formula & space group & system & method & remark & result \\
\hline
monoclinic O2Zr & P21/c, #14 & (La_Zr–Si_Zr) defect complex, charge 0, spin 1/2, about C1 symmetry, nucleus: Zr with 7 O at 2.08 to 2.27 Å, 2.27 Å from the atom with the most spin & r²SCAN on HSE06 geometries & a lower, rearranged state exists & quadrupolar coupling constant of ⁹¹Zr -34.4 MHz; spin density integrated over the atom's Voronoi cell -0.013 electrons \\
O4SiZr & I41/amd, #141 & La_Zr center, charge 0, spin 1/2, about C1 symmetry, nucleus: Zr with 8 O at 2.05 to 2.31 Å, 2.11 Å from the atom with the most spin & DD-PBE0 on HSE06 geometries & the defect's images may have set the spin's place & quadrupolar coupling constant of ⁹¹Zr -25.5 MHz; spin density integrated over the atom's Voronoi cell -0.014 electrons \\
HfO4Zr & Pc, #7 & (Al_Hf–N_O) defect complex, polar orthorhombic phase, Hf and Zr in alternate (001) planes, charge +3, spin 1/2, on the O site with 2 Hf and 1 Zr at a mean 2.11 Å, about C1 symmetry, nucleus: Zr with 7 O at 2.09 to 2.28 Å, 3.19 Å from the atom with the most spin & DD-PBE0 on HSE06 geometries & - & quadrupolar coupling constant of ⁹¹Zr -30.7 MHz; spin density integrated over the atom's Voronoi cell 0.006 electrons \\
α-Al2O3 & R-3c, #167 & (F_O–Zr_Al) defect complex, charge +1, spin 1/2, about C1 symmetry, nucleus: Zr with 5 O at 1.99 to 2.16 Å and 1 F at 2.12 Å, part of the defect and with the most spin & PBEsol on HSE06 geometries & not checked against measurements & quadrupolar coupling constant of ⁹¹Zr -42.6 MHz \\